{"compound": "cubic Nb₆AlSb (niobium aluminum antimonide)", "space_group": "Pm3̄", "method": "DFT (PBEsol)", "electronic DOS in a window of about ±0.2 eV centered on the Fermi energy [states/eV per atom]": 1.370}
{"compound": "Sn3Zn2Te5", "space_group": "R-3m", "method": "DFT-LDA", "electronic DOS in a window of about ±0.2 eV centered on the Fermi energy [states/eV per atom]": 0.160}
{"compound": "orthorhombic MoCr₂Ge (molybdenum chromium germanide)", "space_group": "Ama2", "system": "-2% biaxial strain in the (010) plane", "method": "DFT-LDA", "electronic DOS in a window of about ±0.2 eV centered on the Fermi energy [states/eV per atom]": 0.685}
{"compound": "orthorhombic In₃BAs₂Sb₂", "space_group": "Pmm2", "method": "HSE06 hybrid DFT", "electronic DOS in a window of about ±0.2 eV centered on the Fermi energy [states/eV per atom]": 0.084}